DFT results

- TiWGe2Si2 [F222], (110) surface, 8.2 Å film: PBEsol DOS within ~0.2 eV of E_F 0.585 states/eV per atom
- orthorhombic ordered ZnS0.5Se0.5 [Pmc21, orthorhombic]: GLLB-SC calculated E_g (direct) 2.977 eV